Relaxed structures from a DFT study of these cases:
- N on Si's site with added H near the interface of Si4O5N2 on Si(001)
- N on Si's site near the interface of Si4O5N2 on Si(001)

They can include metastable forms and reference structures, such as a clean host or a free molecule. Learned potentials proposed many of the starting structures, and made any amorphous part.

A periodic cell (H7N23O54Si153, charge -2), relaxed in r2SCAN:
237
Lattice="11.5491 0 0 0 11.5491 0 -0.5436 -0.5228 28.8671" pbc="T T T"
O 10.932 7.284 0.123
O 0.395 11.347 0.298
O 3.299 11.317 0.315
Si 9.32 3.832 0.541
Si 10.299 11.414 0.503
O 5.156 6.025 0.589
Si 4.571 7.533 0.648
Si 4.943 11.247 0.624
Si 2.208 3.563 0.653
Si 5.199 3.285 0.818
Si 9.491 7.435 0.979
Si 2.269 7.587 1.01
Si 1.844 11.35 1.122
Si 9.556 1.786 1.81
O 5.543 8.073 1.838
Si 5.469 5.235 2.038
Si 1.788 5.525 2.024
Si 9.546 9.566 1.955
Si 5.471 1.458 2.133
Si 1.832 1.829 2.231
Si 9.387 5.506 2.208
Si 5.52 9.662 2.296
Si 1.806 9.42 2.38
Si 7.569 1.718 3.27
Si 11.342 1.855 3.418
Si 11.393 5.549 3.436
Si 7.393 5.597 3.411
Si 7.605 9.644 3.396
Si 3.639 5.557 3.509
Si 11.324 9.449 3.52
Si 3.682 1.721 3.64
Si 3.67 9.562 3.749
Si 7.47 3.647 4.747
Si 7.477 7.599 4.714
Si 7.559 -0.072 4.83
Si 11.329 7.491 4.823
Si 11.335 11.443 4.797
Si 3.664 3.686 4.925
Si 11.347 3.695 4.877
Si 3.67 7.508 4.886
Si 3.61 11.444 5.064
Si 9.447 -0.111 6.216
Si 5.604 3.676 6.227
Si 9.379 3.691 6.191
Si 1.703 7.528 6.205
Si 5.61 7.55 6.198
Si 9.38 7.523 6.154
Si 5.624 11.424 6.238
Si 1.711 3.678 6.259
Si 1.634 11.433 6.275
Si 9.406 9.468 7.534
Si 1.67 1.778 7.644
Si 5.566 1.772 7.607
Si 9.4 1.782 7.609
Si 1.7 5.625 7.605
Si 5.601 5.625 7.576
Si 9.376 5.625 7.571
Si 1.665 9.47 7.558
Si 5.574 9.476 7.571
Si 3.648 5.635 8.949
Si 3.602 9.487 8.898
Si 7.492 9.476 8.932
Si 11.314 9.476 8.937
Si 3.624 1.754 8.958
Si 7.459 1.756 8.97
Si 11.309 1.781 9.004
Si 7.481 5.63 8.979
Si 11.309 5.631 8.964
Si 3.587 -0.178 10.317
Si 7.424 -0.175 10.34
Si 3.623 3.682 10.303
Si 7.461 3.682 10.306
Si 11.32 3.702 10.348
Si 3.596 7.595 10.299
Si 7.462 7.579 10.322
Si 11.327 7.584 10.323
Si 11.304 -0.17 10.351
Si 1.693 -0.199 11.733
Si 9.351 -0.134 11.687
Si 1.716 3.688 11.702
Si 5.54 3.689 11.667
Si 9.368 3.685 11.664
Si 1.694 7.552 11.726
Si 5.509 7.64 11.666
Si 9.396 7.617 11.663
Si 5.471 11.302 11.722
Si 5.428 5.687 12.92
Si 9.436 5.65 12.919
Si 5.533 1.714 12.994
Si 1.702 1.747 13.078
Si 9.388 1.78 13.071
Si 1.735 5.598 13.074
Si 9.306 9.528 13.075
Si 1.704 9.452 13.166
Si 5.404 9.441 13.251
Si 7.429 5.824 14.076
Si -0.26 5.574 14.337
Si 3.671 1.722 14.41
Si 7.422 1.735 14.397
Si 11.226 9.421 14.384
Si -0.233 1.755 14.457
Si 3.645 5.761 14.478
Si 7.418 9.596 14.543
Si 3.485 9.241 14.789
Si 7.295 3.882 15.289
Si 3.709 3.709 15.647
Si -0.177 7.494 15.634
Si 7.285 7.554 15.686
Si -0.232 -0.223 15.782
Si 3.709 -0.171 15.818
Si -0.245 3.679 15.841
Si 7.573 -0.025 16.061
Si 3.09 7.328 16.634
Si 9.066 3.878 16.71
Si 9.371 7.141 16.711
Si 5.596 4.464 16.82
H 1.656 1.712 16.913
Si 1.724 0.221 16.962
Si 1.875 4.229 16.962
N 2.078 5.937 17.136
Si 5.468 6.821 17.083
Si 5.553 -0.058 17.337
N 9.186 5.464 17.353
Si 9.666 -0.024 17.467
H 1.258 6.354 17.568
O 8.312 2.771 17.76
O 2.235 8.333 17.81
O 5.376 10.121 18.299
N 5.664 1.351 18.439
O 6.04 3.954 18.364
N 9.72 7.645 18.389
O 10.234 1.119 18.545
O 2.052 3.567 18.467
O 9.462 10.254 18.465
Si 6.917 2.611 18.59
O 6.228 6.969 18.569
Si 9.624 6.015 18.872
Si 1.867 -0.013 19.276
O 11.032 5.368 19.368
Si 1.992 8.456 19.415
Si 9.39 8.942 19.401
N 3.57 -0.067 19.639
Si 4.478 9.993 19.673
Si 4.557 1.355 19.791
N 1.062 1.494 19.945
Si 7.114 7.105 19.904
O 3.53 8.704 19.922
N 1.197 9.993 19.866
Si 10.893 1.307 20.029
Si 1.946 3.037 19.978
N 7.809 8.702 20.04
O 7.435 2.347 20.1
N 8.454 5.95 20.106
O 1.316 7.122 20.207
N 3.496 2.552 20.589
Si 0.448 5.742 20.615
O 10.412 9.012 20.723
O 1.349 4.36 20.841
O 7.655 -0.241 20.864
O 10.676 -0.03 20.909
O 10.171 2.477 20.904
O 5.493 9.857 20.926
H 6.17 6.908 21.006
Si 7.096 9.809 21.11
Si -0.018 10.157 21.075
Si 7.077 1.236 21.239
N 5.397 1.202 21.348
Si 9.065 5.695 21.671
N 10.818 5.944 21.932
H 2.934 0.536 22.1
Si 3.901 1.634 22.07
O 8.715 4.21 22.209
Si 9.284 2.706 22.254
O 7.99 1.742 22.48
O 8.174 6.723 22.564
O 7.412 9.313 22.642
O 0.673 10.311 22.57
Si 7.293 7.844 23.306
O 5.7 7.462 23.358
O 10.197 2.472 23.563
H 1.443 4.947 23.615
Si 11.002 6.196 23.634
O 3.971 2.06 23.654
O 10.806 7.78 24.002
Si 1.055 10.859 24.073
H 7.106 4.392 24.29
N 0.887 5.486 24.265
O 3.266 8.081 24.319
O 2.543 -0.073 24.359
O 9.714 5.563 24.428
O 0.059 0.507 24.511
Si 4.753 7.518 24.667
Si 3.605 1.037 24.903
Si 10.531 1.643 24.898
N 7.871 7.752 24.921
N 7.154 4.944 25.136
N 0.91 9.472 25.077
O 4.647 6.021 25.331
Si 8.43 6.086 25.278
Si 10.931 8.752 25.297
O 4.937 0.265 25.417
O 9.817 9.91 25.437
Si 2.224 8.491 25.518
O 9.253 0.912 25.583
N 5.405 8.615 25.823
Si 1.368 5.544 25.923
O -0.466 2.724 25.96
Si 7.087 8.828 26.032
N 7.295 10.552 26.025
O 3.055 1.938 26.136
Si 5.772 5.135 26.133
O 1.853 7.064 26.204
Si 8.926 11.016 26.235
O 2.499 4.462 26.351
O 2.978 9.373 26.634
Si 5.948 -0.087 26.653
O 10.917 7.885 26.66
N 5.119 3.671 26.773
N 8.893 6.141 26.913
Si 3.42 3.288 26.995
N 0.021 5.233 26.96
Si 4.468 9.095 27.167
O 6.502 1.294 27.303
Si -0.372 3.591 27.314
O 6.318 6.024 27.39
Si 10.482 6.495 27.386
O 7.481 8.37 27.547
O 9.237 11.02 27.831
Si 6.087 2.753 27.922
Si 7.654 6.778 27.923
N 5.108 10.534 27.88
O 0.732 2.833 28.203
O 4.382 7.88 28.212
O 9.888 3.566 28.261
O 7.439 3.45 28.468
H 1.214 7.305 28.518
N 3.198 3.002 28.714

A periodic cell (H7N23O54Si153, charge -1, net moment 1 μB), relaxed in r2SCAN:
237
Lattice="11.5491 0 0 0 11.5491 0 -0.5436 -0.5228 28.8671" pbc="T T T"
O 10.937 7.285 0.126
O 0.401 11.346 0.304
O 3.306 11.317 0.321
Si 9.324 3.832 0.54
Si 10.306 11.413 0.505
O 5.163 6.026 0.593
Si 4.95 11.248 0.625
Si 2.213 3.563 0.656
Si 4.578 7.534 0.653
Si 5.204 3.285 0.819
Si 9.496 7.434 0.98
Si 2.276 7.585 1.015
Si 1.851 11.349 1.126
Si 9.562 1.786 1.811
O 5.548 8.072 1.846
Si 5.476 5.233 2.04
Si 1.797 5.523 2.029
Si 9.553 9.565 1.956
Si 5.478 1.459 2.136
Si 1.839 1.828 2.235
Si 9.395 5.505 2.209
Si 5.528 9.663 2.297
Si 1.813 9.419 2.383
Si 7.576 1.717 3.27
Si 11.348 1.854 3.419
Si 11.4 5.548 3.438
Si 7.401 5.595 3.412
Si 7.612 9.643 3.397
Si 3.648 5.555 3.514
Si 11.33 9.448 3.521
Si 3.689 1.72 3.642
Si 3.678 9.562 3.752
Si 7.479 3.645 4.748
Si 7.484 7.598 4.713
Si 7.566 -0.072 4.831
Si 11.336 7.49 4.823
Si 11.342 11.442 4.797
Si 3.674 3.682 4.93
Si 11.354 3.693 4.878
Si 3.678 7.507 4.888
Si 3.619 11.444 5.068
Si 9.454 -0.113 6.217
Si 5.616 3.672 6.232
Si 9.386 3.688 6.193
Si 1.71 7.527 6.204
Si 5.619 7.548 6.198
Si 9.386 7.522 6.153
Si 5.634 11.423 6.241
Si 1.718 3.676 6.26
Si 1.641 11.432 6.275
Si 9.412 9.466 7.533
Si 1.678 1.777 7.645
Si 5.581 1.768 7.616
Si 9.408 1.779 7.613
Si 1.707 5.624 7.603
Si 5.61 5.624 7.576
Si 9.383 5.623 7.569
Si 1.671 9.468 7.556
Si 5.582 9.473 7.571
Si 3.656 5.632 8.946
Si 3.607 9.485 8.895
Si 7.499 9.473 8.932
Si 11.32 9.475 8.935
Si 7.474 1.749 8.987
Si 3.633 1.751 8.955
Si 11.318 1.78 9.007
Si 7.49 5.628 8.978
Si 11.316 5.629 8.96
Si 3.595 -0.18 10.312
Si 3.633 3.679 10.297
Si 7.469 3.685 10.312
Si 11.329 3.704 10.348
Si 3.606 7.593 10.293
Si 7.47 7.577 10.322
Si 11.335 7.581 10.318
Si 11.311 -0.174 10.351
Si 7.433 11.359 10.354
Si 1.702 -0.192 11.727
Si 9.366 -0.142 11.7
Si 1.728 3.682 11.696
Si 5.544 3.685 11.666
Si 9.379 3.68 11.667
Si 1.701 7.549 11.715
Si 5.516 7.638 11.664
Si 9.407 7.614 11.661
Si 5.471 11.302 11.724
Si 5.434 5.684 12.914
Si 9.43 5.651 12.921
Si 5.532 1.715 12.995
Si 1.706 1.747 13.078
Si 9.386 1.777 13.076
Si 1.771 5.597 13.063
Si 1.736 9.45 13.149
Si 9.313 9.51 13.092
Si 5.412 9.438 13.247
Si 7.425 5.818 14.082
Si -0.229 5.482 14.31
Si 3.67 1.724 14.41
Si 7.418 1.734 14.398
Si 11.275 9.482 14.38
Si -0.233 1.746 14.452
Si 3.665 5.757 14.485
Si 7.417 9.606 14.553
Si 3.493 9.255 14.786
Si 7.272 3.88 15.293
Si 11.121 7.458 15.471
Si 3.69 3.707 15.656
Si 7.214 7.559 15.675
Si -0.224 -0.201 15.813
Si 3.714 -0.163 15.819
Si -0.271 3.645 15.862
Si 7.574 -0.017 16.067
Si 3.087 7.337 16.623
Si 9.032 3.867 16.72
Si 5.575 4.453 16.835
Si 9.244 7.121 16.759
H 1.684 1.732 16.923
Si 1.841 4.249 16.946
Si 1.74 0.239 16.972
N 1.969 5.984 17.012
Si 5.445 6.805 17.114
Si 5.554 -0.053 17.338
N 9.151 5.45 17.375
Si 9.655 -0.023 17.479
H 1.22 6.376 17.576
O 8.295 2.753 17.759
O 2.171 8.335 17.772
O 5.378 10.121 18.287
N 5.657 1.35 18.439
O 6.035 3.952 18.372
N 9.726 7.637 18.383
O 10.226 1.121 18.548
O 2.039 3.646 18.471
O 9.459 10.243 18.458
Si 6.906 2.604 18.602
O 6.239 6.961 18.573
Si 9.627 6.004 18.889
Si 1.867 -0.003 19.281
O 11.041 5.365 19.362
Si 1.973 8.465 19.392
Si 9.388 8.939 19.407
N 3.569 -0.07 19.636
Si 4.475 9.99 19.659
Si 4.553 1.354 19.796
N 1.061 1.514 19.926
Si 7.113 7.098 19.921
O 3.525 8.695 19.857
N 1.194 10 19.858
Si 10.892 1.316 20.032
Si 1.947 3.058 19.971
N 7.808 8.697 20.039
O 7.428 2.345 20.107
N 8.459 5.951 20.116
O 1.309 7.124 20.18
N 3.495 2.56 20.574
Si 0.447 5.746 20.622
O 10.418 9.011 20.715
O 7.64 -0.244 20.858
O 10.683 -0.027 20.903
O 10.167 2.481 20.906
O 1.351 4.368 20.85
O 5.484 9.837 20.913
H 6.16 6.9 21.012
Si 7.087 9.804 21.11
Si -0.015 10.159 21.079
Si 7.07 1.233 21.248
N 5.388 1.202 21.35
Si 9.065 5.696 21.688
N 10.819 5.949 21.933
H 2.91 0.562 22.091
Si 3.893 1.646 22.072
O 8.711 4.209 22.211
Si 9.282 2.705 22.263
O 7.99 1.737 22.482
O 8.169 6.733 22.558
O 7.405 9.314 22.64
O 0.68 10.311 22.566
Si 7.29 7.848 23.316
O 5.699 7.464 23.36
O 10.196 2.475 23.567
H 1.418 4.907 23.628
Si 11.008 6.201 23.641
O 3.971 2.065 23.654
O 10.813 7.783 24.004
Si 1.06 10.861 24.075
H 7.109 4.389 24.296
N 0.891 5.489 24.265
O 3.268 8.085 24.321
O 2.549 -0.07 24.351
O 9.709 5.567 24.419
O 0.061 0.51 24.499
Si 4.753 7.519 24.672
Si 3.608 1.04 24.906
Si 10.537 1.644 24.902
N 7.874 7.755 24.924
N 7.155 4.947 25.138
N 0.914 9.476 25.077
O 4.648 6.022 25.335
Si 8.431 6.087 25.282
Si 10.935 8.756 25.302
O 4.941 0.268 25.416
O 9.82 9.913 25.437
Si 2.227 8.493 25.52
O 9.26 0.915 25.589
N 5.408 8.616 25.826
Si 1.372 5.545 25.926
O -0.453 2.724 25.96
Si 7.09 8.83 26.037
N 7.298 10.554 26.027
O 3.056 1.939 26.136
Si 5.773 5.136 26.137
O 1.852 7.067 26.203
Si 8.93 11.018 26.239
O 2.501 4.462 26.353
O 2.98 9.374 26.637
Si 5.951 -0.084 26.654
O 10.92 7.887 26.663
N 5.121 3.672 26.776
N 8.898 6.142 26.915
Si 3.423 3.288 26.997
N 0.024 5.234 26.962
Si 4.471 9.097 27.17
O 6.507 1.297 27.304
Si -0.367 3.591 27.316
O 6.321 6.026 27.393
Si 10.487 6.497 27.389
O 7.487 8.372 27.552
O 9.242 11.019 27.834
Si 6.092 2.754 27.922
Si 7.658 6.779 27.925
N 5.111 10.537 27.882
O 0.735 2.833 28.209
O 4.387 7.885 28.219
O 9.89 3.561 28.258
O 7.441 3.453 28.474
H 1.22 7.301 28.522
N 3.203 3.001 28.717

A periodic cell (H7N23O54Si153), relaxed in r2SCAN:
237
Lattice="11.5491 0 0 0 11.5491 0 -0.5436 -0.5228 28.8671" pbc="T T T"
O 10.914 7.308 0.164
O 0.397 11.334 0.294
O 3.308 11.309 0.326
Si 10.302 11.417 0.489
Si 2.195 3.548 0.627
Si 9.301 3.849 0.575
O 5.153 6.017 0.587
Si 4.577 7.529 0.645
Si 4.952 11.252 0.621
Si 5.198 3.28 0.811
Si 9.47 7.446 1.005
Si 2.277 7.568 1.016
Si 1.847 11.334 1.116
Si 9.565 1.783 1.807
O 5.566 8.064 1.826
Si 5.471 5.224 2.032
Si 1.795 5.502 2.02
Si 9.553 9.574 1.958
Si 5.489 1.454 2.126
Si 1.838 1.815 2.216
Si 9.374 5.513 2.236
Si 5.541 9.653 2.28
Si 1.821 9.404 2.376
Si 7.588 1.699 3.259
Si 11.358 1.836 3.407
Si 11.403 5.53 3.431
Si 7.386 5.582 3.424
Si 7.619 9.63 3.389
Si 3.652 5.531 3.508
Si 11.341 9.43 3.51
Si 3.697 1.703 3.621
Si 3.695 9.54 3.733
Si 7.499 3.619 4.738
Si 7.499 7.585 4.708
Si 11.358 7.471 4.812
Si 11.369 11.421 4.779
Si 7.586 11.457 4.816
Si 3.706 3.653 4.922
Si 11.378 3.67 4.866
Si 3.703 7.486 4.873
Si 3.647 11.423 5.044
Si 9.409 7.494 6.138
Si 1.749 3.641 6.242
Si 5.653 3.626 6.229
Si 9.413 3.655 6.174
Si 1.739 7.499 6.186
Si 5.644 7.521 6.19
Si 5.663 11.39 6.22
Si 9.482 11.403 6.188
Si 1.674 11.399 6.25
Si 9.421 5.589 7.543
Si 1.715 9.438 7.534
Si 9.451 9.44 7.511
Si 1.729 1.735 7.621
Si 5.643 1.713 7.612
Si 9.452 1.736 7.581
Si 1.75 5.589 7.577
Si 5.658 5.586 7.557
Si 5.624 9.447 7.556
Si 3.69 1.693 8.928
Si 3.705 5.585 8.914
Si 11.358 5.584 8.924
Si 7.548 9.447 8.916
Si 11.364 9.438 8.904
Si 3.654 9.452 8.873
Si 7.55 1.677 8.984
Si 11.362 1.72 8.963
Si 7.541 5.582 8.961
Si -0.176 3.641 10.285
Si 3.699 3.622 10.252
Si 7.54 3.622 10.28
Si -0.164 7.537 10.271
Si 3.669 7.548 10.251
Si 7.543 7.546 10.286
Si -0.173 11.329 10.326
Si 3.667 11.322 10.303
Si 7.539 11.298 10.391
Si 1.775 3.579 11.606
Si 5.614 3.612 11.62
Si 9.451 3.592 11.632
Si 1.758 7.498 11.65
Si 5.59 7.617 11.609
Si 9.477 7.569 11.634
Si 1.763 11.313 11.698
Si 5.549 11.289 11.72
Si 9.498 11.298 11.755
Si 5.585 5.637 12.808
Si 9.48 5.584 12.839
Si 1.771 5.499 12.918
Si 5.569 1.693 13.025
Si 1.749 1.695 13.059
Si 9.464 1.706 13.073
Si 1.799 9.394 13.086
Si 5.572 9.41 13.198
Si 9.512 9.378 13.18
Si 7.526 5.751 14.05
Si -0.198 5.369 14.204
Si 3.735 5.532 14.218
Si 3.675 1.71 14.436
Si 7.492 1.685 14.381
Si -0.164 1.647 14.463
Si -0.044 9.241 14.543
Si 7.559 9.567 14.545
Si 3.61 9.291 14.627
Si 7.363 3.826 15.278
Si 7.527 7.502 15.625
Si 3.671 3.725 15.714
Si 0.177 7.091 15.685
Si 3.717 -0.196 15.841
Si -0.244 3.601 15.812
Si -0.152 11.241 15.836
Si 3.401 7.142 15.891
Si 7.631 -0.042 16.058
N 1.754 6.399 16.493
Si 9.096 3.858 16.745
Si 5.655 4.407 16.781
Si 9.589 7.061 16.797
Si 1.755 4.542 16.872
Si 1.751 0.21 17.044
H 1.763 1.712 16.973
Si 5.671 6.751 16.987
Si 5.587 -0.052 17.31
N 9.273 5.418 17.432
Si 9.693 -0.035 17.474
H 1.411 7.551 17.741
O 8.336 2.747 17.761
O 1.152 8.402 18.172
O 5.359 10.132 18.248
O 6.077 3.952 18.337
N 5.669 1.361 18.393
O 1.973 4.02 18.447
N 9.73 7.642 18.442
O 10.258 1.143 18.505
O 6.243 6.949 18.521
O 9.432 10.262 18.471
Si 6.933 2.595 18.583
Si 9.643 6.011 18.969
Si 1.836 0.09 19.377
Si 9.357 8.968 19.434
O 11.09 5.471 19.454
N 3.557 -0.012 19.607
O 3.344 8.765 19.568
Si 4.391 10.007 19.572
Si 4.545 1.405 19.745
Si 1.715 8.59 19.672
N 1.044 1.677 19.87
Si 1.945 3.23 19.907
Si 7.096 7.077 19.902
Si 10.87 1.453 19.999
N 7.765 8.682 20.028
O 7.428 2.321 20.087
N 8.438 5.932 20.147
N 1.176 10.191 20.149
N 3.498 2.654 20.464
O 1.283 7.233 20.56
O 7.518 -0.277 20.826
Si 0.429 5.809 20.772
O 10.344 9.155 20.765
O 5.368 9.746 20.839
O 10.602 0.162 20.933
O 10.125 2.627 20.85
O 1.372 4.444 20.913
H 6.103 6.868 20.956
Si 6.976 9.768 21.082
Si 7.033 1.223 21.232
Si -0.154 10.339 21.214
N 5.345 1.257 21.315
Si 9.008 5.685 21.745
H 2.803 0.718 22.02
Si 3.852 1.742 22.015
N 10.75 5.937 22.016
Si 9.255 2.717 22.247
O 8.629 4.203 22.268
O 7.994 1.699 22.442
O 8.098 6.742 22.565
O 7.291 9.306 22.617
O 0.431 10.465 22.729
Si 7.222 7.852 23.33
O 5.639 7.447 23.374
O 10.199 2.439 23.524
O 3.956 2.107 23.61
H 1.268 4.774 23.721
Si 10.969 6.208 23.711
O 10.815 7.79 24.075
Si 0.995 10.954 24.192
O 2.519 -0.016 24.319
H 7.083 4.415 24.327
N 0.864 5.497 24.303
O 3.227 8.118 24.337
O 9.656 5.58 24.452
O 0.082 0.622 24.727
Si 4.704 7.534 24.691
Si 3.589 1.087 24.872
Si 10.471 1.714 24.943
N 7.837 7.781 24.928
N 0.886 9.532 25.137
N 7.116 4.983 25.163
Si 8.39 6.119 25.315
Si 10.912 8.799 25.347
O 4.911 0.305 25.398
O 4.6 6.047 25.374
O 9.791 9.956 25.423
Si 2.198 8.538 25.542
O 9.185 0.957 25.58
N 5.377 8.637 25.827
O 10.926 2.863 25.971
Si 1.351 5.582 25.96
Si 7.058 8.855 26.045
N 7.267 10.575 26.02
O 3.032 1.993 26.094
Si 5.739 5.167 26.162
O 1.805 7.113 26.212
Si 8.893 11.051 26.231
O 2.482 4.506 26.395
Si 5.92 -0.059 26.638
O 10.877 7.958 26.726
O 2.962 9.409 26.655
N 5.103 3.695 26.787
N 8.875 6.184 26.941
Si 3.406 3.311 26.997
N 0.01 5.294 27.007
Si 4.452 9.117 27.176
O 6.485 1.316 27.286
Si -0.403 3.659 27.35
O 6.296 6.053 27.416
Si 10.462 6.547 27.424
O 7.452 8.403 27.563
O 9.229 11.042 27.824
Si 6.085 2.77 27.917
Si 7.629 6.813 27.949
N 5.098 10.558 27.875
O 0.729 2.847 28.161
O 4.365 7.899 28.22
O 9.916 3.646 28.368
O 7.449 3.448 28.461
H 1.215 7.286 28.528
N 3.194 2.982 28.71

A periodic cell (H7N23O54Si153), relaxed in r2SCAN:
237
Lattice="11.5491 0 0 0 11.5491 0 -0.5436 -0.5228 28.8671" pbc="T T T"
O 10.942 7.285 0.129
O 0.407 11.345 0.309
O 3.312 11.317 0.326
Si 9.329 3.833 0.539
Si 10.312 11.412 0.504
O 5.17 6.027 0.598
Si 4.956 11.249 0.625
Si 2.217 3.564 0.657
Si 4.585 7.535 0.656
Si 5.207 3.285 0.818
Si 9.501 7.434 0.98
Si 2.284 7.585 1.02
Si 1.857 11.349 1.128
Si 9.568 1.786 1.81
O 5.551 8.072 1.854
Si 5.482 5.231 2.041
Si 1.804 5.523 2.035
Si 9.559 9.565 1.956
Si 5.484 1.46 2.137
Si 1.845 1.828 2.237
Si 9.401 5.505 2.21
Si 5.535 9.664 2.298
Si 1.822 9.42 2.388
Si 7.583 1.717 3.269
Si 11.353 1.854 3.419
Si 11.405 5.548 3.439
Si 7.407 5.593 3.413
Si 7.62 9.644 3.397
Si 3.657 5.554 3.519
Si 11.336 9.448 3.522
Si 3.696 1.72 3.643
Si 3.687 9.565 3.757
Si 7.486 3.643 4.748
Si 7.491 7.598 4.711
Si 7.573 -0.072 4.83
Si 11.342 7.49 4.823
Si 11.347 11.443 4.798
Si 3.684 3.679 4.935
Si 11.36 3.692 4.879
Si 3.686 7.508 4.889
Si 3.627 11.448 5.074
Si 9.459 -0.113 6.218
Si 5.629 3.667 6.237
Si 9.392 3.686 6.194
Si 1.716 7.526 6.202
Si 5.628 7.547 6.198
Si 9.391 7.521 6.152
Si 5.646 11.425 6.246
Si 1.723 3.675 6.26
Si 1.646 11.433 6.276
Si 9.416 9.465 7.531
Si 1.684 1.776 7.647
Si 5.6 1.766 7.631
Si 9.415 1.778 7.617
Si 1.714 5.623 7.6
Si 5.617 5.622 7.575
Si 9.388 5.623 7.566
Si 1.677 9.467 7.553
Si 5.588 9.474 7.569
Si 3.662 5.629 8.941
Si 3.613 9.484 8.89
Si 7.505 9.473 8.932
Si 11.324 9.475 8.93
Si 3.642 1.747 8.953
Si 7.498 1.747 9.013
Si 11.323 1.778 9.01
Si 7.497 5.627 8.977
Si 11.321 5.628 8.954
Si 3.604 -0.184 10.308
Si 3.643 3.676 10.29
Si 7.48 3.699 10.332
Si 11.338 3.708 10.346
Si 3.614 7.591 10.284
Si 7.465 7.576 10.317
Si 11.341 7.581 10.308
Si 11.321 -0.179 10.352
Si 7.444 11.344 10.375
Si 9.41 7.618 11.646
Si 1.711 -0.191 11.723
Si 9.39 -0.15 11.72
Si 1.738 3.671 11.686
Si 5.544 3.683 11.669
Si 9.401 3.679 11.685
Si 1.706 7.547 11.701
Si 5.515 7.638 11.665
Si 5.472 11.303 11.729
Si 5.417 5.683 12.912
Si 9.407 5.681 12.934
Si 5.526 1.716 12.998
Si 1.79 5.593 13.039
Si 1.71 1.745 13.078
Si 9.383 1.773 13.089
Si 1.764 9.443 13.134
Si 9.304 9.48 13.111
Si 5.412 9.438 13.246
Si 7.399 5.817 14.092
Si -0.194 5.419 14.301
Si -0.232 1.728 14.447
Si 3.666 1.728 14.414
Si 7.41 1.732 14.401
Si -0.228 9.494 14.389
Si 3.655 5.756 14.495
Si 7.408 9.612 14.566
Si 3.498 9.264 14.789
Si 7.251 3.877 15.298
Si 10.956 7.416 15.317
Si 3.673 3.709 15.665
Si 7.16 7.561 15.67
Si -0.227 -0.198 15.836
Si 3.712 -0.157 15.821
Si -0.293 3.61 15.877
Si 7.568 -0.009 16.075
Si 3.058 7.348 16.614
Si 9.005 3.856 16.726
Si 5.557 4.45 16.847
Si 9.171 7.099 16.778
H 1.678 1.735 16.922
Si 1.816 4.263 16.943
Si 1.744 0.242 16.981
N 1.88 6.014 16.955
Si 5.415 6.799 17.14
Si 5.548 -0.05 17.343
N 9.133 5.439 17.383
Si 9.641 -0.018 17.489
H 1.2 6.38 17.617
O 8.279 2.74 17.757
O 2.135 8.34 17.758
O 5.376 10.12 18.278
N 5.647 1.352 18.438
O 6.03 3.953 18.376
N 9.738 7.634 18.357
O 9.456 10.236 18.448
O 10.221 1.124 18.546
O 2.02 3.683 18.471
Si 6.893 2.6 18.611
O 6.242 6.956 18.575
Si 9.636 6 18.894
Si 1.866 -0.001 19.291
O 11.052 5.368 19.353
Si 1.965 8.471 19.388
Si 9.39 8.936 19.402
N 3.568 -0.073 19.633
Si 4.475 9.988 19.653
Si 4.547 1.353 19.801
O 3.524 8.689 19.825
N 1.058 1.52 19.916
Si 7.114 7.095 19.93
N 1.193 10.002 19.858
Si 10.888 1.318 20.035
Si 1.944 3.067 19.97
N 7.81 8.694 20.028
O 7.421 2.345 20.11
N 8.47 5.96 20.116
O 1.309 7.124 20.168
N 3.492 2.564 20.565
Si 0.448 5.748 20.629
O 10.424 9.004 20.701
O 7.633 -0.243 20.846
O 10.679 -0.031 20.892
O 10.162 2.48 20.906
O 1.35 4.371 20.854
O 5.484 9.826 20.902
H 6.155 6.895 21.015
Si 7.088 9.803 21.106
Si -0.017 10.158 21.083
N 5.381 1.201 21.35
Si 7.065 1.232 21.253
Si 9.068 5.7 21.696
N 10.821 5.952 21.932
H 2.898 0.575 22.084
Si 3.888 1.653 22.076
O 8.707 4.21 22.203
Si 9.28 2.707 22.268
O 7.989 1.734 22.482
O 8.165 6.742 22.547
O 7.41 9.315 22.631
O 0.679 10.313 22.564
Si 7.291 7.853 23.319
O 5.7 7.472 23.359
O 10.196 2.479 23.567
H 1.386 4.861 23.641
Si 11.012 6.203 23.646
O 3.971 2.068 23.654
O 10.822 7.784 24.008
Si 1.062 10.864 24.077
O 2.552 -0.067 24.346
H 7.109 4.39 24.298
N 0.894 5.487 24.264
O 3.272 8.092 24.32
O 9.703 5.57 24.405
O 0.063 0.515 24.492
Si 4.756 7.523 24.674
Si 3.61 1.041 24.908
Si 10.54 1.648 24.904
N 7.879 7.758 24.923
N 7.156 4.951 25.138
N 0.917 9.48 25.078
O 4.65 6.026 25.335
Si 8.433 6.089 25.283
Si 10.94 8.76 25.306
O 4.944 0.271 25.416
O 9.824 9.916 25.435
Si 2.231 8.497 25.52
O 9.264 0.918 25.59
N 5.412 8.618 25.828
Si 1.376 5.546 25.926
O -0.445 2.728 25.958
Si 7.094 8.833 26.04
N 7.303 10.557 26.028
O 3.058 1.94 26.137
Si 5.774 5.14 26.138
O 1.85 7.07 26.198
Si 8.934 11.02 26.24
O 2.504 4.463 26.353
O 2.984 9.374 26.641
Si 5.956 -0.08 26.654
O 10.923 7.892 26.668
N 5.124 3.675 26.778
N 8.903 6.143 26.914
Si 3.426 3.29 26.998
N 0.028 5.236 26.965
Si 4.475 9.099 27.172
O 6.512 1.3 27.304
Si -0.363 3.593 27.316
O 6.324 6.028 27.393
Si 10.492 6.499 27.39
O 7.493 8.373 27.553
O 9.249 11.02 27.835
Si 6.096 2.756 27.922
Si 7.662 6.78 27.924
N 5.115 10.54 27.882
O 0.735 2.835 28.215
O 4.394 7.889 28.226
O 9.89 3.561 28.253
O 7.441 3.456 28.481
H 1.223 7.299 28.529
N 3.206 3.002 28.719
